Within HSE, rhombohedral yttrium uranium oxide Y6UO12 in R-3 is found to have a calculated direct gap Eg,dir of 3.821 eV.
trigonal Ca2F2Te in P-3m1 (-1.5% biaxial strain in the (11-20) plane, other dimensions held) was studied in DD-r2SCANH, where its calculated band gap equals 3.27 eV.
tetragonal Ir-Co-Al compound Ir5CoAl4 in P4/mmm was studied in r²SCAN (remark: doubtful: the cell isn't fully relaxed), where its net magnetization equals 0.29 Bohr magnetons per atom.
tetragonal Co-Zn-Ga compound Co2ZnGa in I4/mmm was studied in HSE, where its net magnetization equals 0.00 Bohr magnetons per atom.
MgCdS2 in P3m1 (on the lattice of MgZnS2) was studied in HSEsol, where its calculated band gap equals 3.33 eV.
Within CAM-B3LYP, monoclinic B6P5Sb in Cm is found to have a calculated direct gap Eg,dir of 4.490 eV.
Within r²SCAN, tetragonal Ta-Nb-W-Co compound TaNb5W4Co2 in I4mm (on the lattice of TaNb5W4Mo2) is found to have a near-Fermi-level density of states (DOS, window half-width ≈ 0.4 eV) of 0.737 states/eV per atom, a spin polarisation of the electronic states near the Fermi level of 22.03 % and a max. atomic spin moment ms of 1.707 μB.
Within DFT-LDA, CO2 in R-3m is found to have a strong optical absorption onset E_onset at 10 μm⁻¹ of 7.921 eV, a reflectance (589 nm) of 4.595 %, an index of refraction at 589 nm of 1.546, an imaginary part of the refractive index at 589 nm of 0.000, an index of refraction at 193 nm of 1.846 and an imaginary part of the refractive index at 193 nm of 0.000. Measurements on CO2 (solid, Pa-3) find a refractive index of 1.41 (at 589 nm).
Within r²SCAN, monoclinic Al-Rh compound AlRh in C2/m (on the lattice of AlCu) is found to have a near-Fermi-level density of states (DOS, window half-width ≈ 0.2 eV) of 0.473 states/eV per atom.
Within OFR2, HfZrMoSe6 in P312 (remark: doubtful: it includes the strain energy of another functional's geometry) is found to have a ΔHf of -1.07 eV atom⁻¹.
Within GGA-PBEsol, In5AlP4Sb2 in Cm is found to have a ΔHf of -0.15 eV atom⁻¹.
Within HSE, Ti2GaN in R-3m is found to have a ΔHf of -1.25 eV atom⁻¹.
purple plague (AuAl2) in Fm-3m (+2% uniaxial strain along [110], other dimensions held) was studied in GGA-PBEsol, where its near-Fermi-level density of states (DOS, window half-width ≈ 0.2 eV) equals 0.307 states/eV per atom, its avg. Fermi velocity vF equals 10.77 10⁵ m/s, its elastic strain energy equals 3.506 meV per atom and its axial stress under uniaxial loading (tensile positive) equals 3.189 GPa.
In4Al3P2As5 in R3m was studied in PET-MAD-S 1.6 (machine-learned potential), where its K0 equals 64 GPa.
orthorhombic calcium rhodium selenide CaRhSe3 in Cmcm (+1% biaxial strain in the (001) plane) was studied in MACE-MPA-0 (machine-learned potential), where its mean atomic volume equals 21.8 Å³/atom.
cubic barium titanium tin oxide Ba2TiSnO6 in Fm-3m (-2.25% biaxial strain in the (001) plane) was studied in B3LYP, where its calculated direct gap Eg,dir equals 5.172 eV.
tetragonal barium bismuth hydride Ba2BiH in P4/nmm was studied in GW (G₀W₀@HSE06), where its calculated direct gap Eg,dir equals 1.473 eV.
Within DFT-LDA, monoclinic S2Se3Sn3Te in Cm (on the lattice of W3Se3S2Te) is found to have a near-Fermi-level density of states (DOS, window half-width ≈ 0.2 eV) of 0.362 states/eV per atom.
monoclinic ordered Mg0.25Cd0.75Se in C2/m (+3% uniaxial strain along [100], other dimensions held) was studied in GGA-PBEsol, where its calculated band gap equals 0.00 eV.
Within vdW-DF3-opt2, hexagonal Zn-Au-Ga compound ZnAu2Ga in P63/mmc (at 7.5 GPa) is found to have a near-Fermi-level density of states (DOS, window half-width ≈ 0.2 eV) of 0.189 states/eV per atom.
Within GGA-PBEsol, KIn3P2Te2 in P-4m2 (remark: doubtful: the cell is unstable against strain in DFT) is found to have a C11 of 67.92 GPa, a C12 of 11.71 GPa, a C13 of 27.63 GPa, a C33 of 62.91 GPa and a C44 of -78.78 GPa.
α-O in C2/m (at 1.5 GPa) was studied in rVV10, where its net magnetization equals 1.00 Bohr magnetons per atom.
Within GGA-PBEsol, hexagonal lithium silver carbide LiAgC2 in P-6m2 is found to have a ΔHf of 0.44 eV atom⁻¹.
Within HSE, tetragonal AsLa2Mg2Sb2 in I4/mmm is found to have a calculated band gap of 0.00 eV.
trigonal GeSb4Se7 in P-3m1 was studied in r²SCAN (remark: doubtful: it includes the strain energy of another functional's geometry), where its ΔHf equals -0.24 eV atom⁻¹.
Mn2FePb in P4/mmm was studied in GGA-PBEsol (remark: doubtful), where its near-Fermi-level density of states (DOS, window half-width ≈ 0.2 eV) equals 0.801 states/eV per atom, its spin polarisation of the electronic states near the Fermi level equals -32.31 %, its max. atomic spin moment ms equals 2.877 μB, its MAE (positive for easy axis) equals -0.335 meV per atom, its uniaxial magnetocrystalline anisotropy constant Ku (positive for easy axis) equals -3.686 MJ/m³ and its orbital contribution to the magnetic moment of the most magnetic element equals 0.003 μB.
Within HSE, orthorhombic Fe-Pt-Ga compound Fe3Pt4Ga in Pmmm is found to have a net magnetization of 1.39 Bohr magnetons per atom.
LiO in Fm-3m was studied in PBEsol+D3(BJ), where its near-Fermi-level density of states (DOS, window half-width ≈ 0.2 eV) equals 1.217 states/eV per atom and its avg. Fermi velocity vF equals 2.571 10⁵ m/s.
Within HISS, monoclinic Mn-Bi compound Mn4Bi3 in C2/m is found to have a near-Fermi-level density of states (DOS, window half-width ≈ 0.4 eV) of 0.255 states/eV per atom, a spin polarisation of the electronic states near the Fermi level of 18.07 % and a max. atomic spin moment ms of 4.391 μB.
Within GGA-PBEsol, rhombohedral yttrium indium aluminum nitride YIn5AlN7 in R3m (-1% biaxial strain in the (0001) plane) is found to have a calculated direct gap Eg,dir of 0.770 eV.
Within DFT-LDA, V2Cr2Al5 in Immm (+2% biaxial strain in the (001) plane, other dimensions held) (remark: doubtful) is found to have a net magnetization of 0.23 Bohr magnetons per atom.
Within GGA-PBEsol, monoclinic S3Se3V2Zn2 in Pm (remark: doubtful: it relaxed to a cell whose proportions differ from the given one's by over 8%) is found to have a near-Fermi-level density of states (DOS, window half-width ≈ 0.2 eV) of 0.452 states/eV per atom, a spin polarisation of the electronic states near the Fermi level of -11.94 % and a max. atomic spin moment ms of 0.783 μB.